1. monoclinic Rb4NaTa5O15 (10-5) in Pm: r2SCAN specific surface energy 0.75 J m⁻²
2. monoclinic ZnNiGe2O6 in C2/c: Boltzmann equation in the hybrid HSE06 (remark: without scattering by spins) κL,max/κL,min at 300 K (HSE06, BTE) 2.22, lattice contribution to the thermal conductivity at 300 K, minimized over direction (Boltzmann equation, HSE06 hybrid functional) 4.04 W/(m K), κl,avg (HSE06, T = 300 K) 6.02 W/(m K)
3. spinel mercury indium sulfide: AMSET without the carriers' screening of phonons (r2SCAN's bands fitted to HSE06's, with spin-orbit coupling) μn at 600 K from AMSET 131 cm²/(V s), maximum n-type power factor at 600 K (AMSET) 3.1 μW/(cm K²), AMSET thermopower at n = 10¹⁹ cm⁻³ and T = 600 K -133 μV/K, peak dimensionless figure of merit for electron carriers at 600 K with an assumed phonon thermal conductivity κph 0.16, AMSET electron mobility along the second-best axis at 600 K 131 cm²/(V s), Fröhlich scattering rate for electrons in the pristine material at 600 K 107.5 per ps
4. tetragonal MgGa2Te4 in I-4, temperature: 300: Boltzmann equation in PET-MAD, on a structure that the potential relaxed and DFT didn't average κL at 300 K (MLIP, BTE) 4.74 W/(m K), lattice thermal conductivity along the most conductive direction at 300 K from the Boltzmann transport equation with a machine-learned potential 5.90 W/(m K), lattice thermal conductivity along the least conductive direction at 300 K (BTE, machine-learned potential) 4.16 W/(m K), ratio of κL along the most conductive direction to that along the least conductive at 300 K (Boltzmann transport, ML interatomic potential) 1.42, isotopically pure mean κL at 300 K (MLIP, BTE) 4.85 W/(m K), average phonon linewidth-to-frequency ratio at 300 K from the Boltzmann transport equation with a machine-learned interatomic potential 0.80 %
5. tetragonal LaAgIn5 in P4/mmm: linear response in PBEsol electron-phonon mass enhancement parameter λ 0.51
6. orthorhombic MgZn2S3 in Cmc21: r2SCAN, for one domain at 0 K magnitude of the longitudinal piezoelectric coefficient d33 along c 4.5 pC/N
7. cubic Ca6In2O in Fm-3m: Meep, on r2SCAN 193 nm extinction ratio as a wire-grid polarizer 5.0 dB, optical transmission through the wire-grid polarizer (WGP) at 193 nm 19 %
8. tetragonal CrTi4N5 in I4/mmm: r2SCAN largest local moment 2.29 μ_B, magnetic polarization J 0.29 T, unsigned degree of spin polarisation at EF 17 %, energy of the lowest non-ferromagnetic order relative to the ferromagnetic state 6 meV per magnetic atom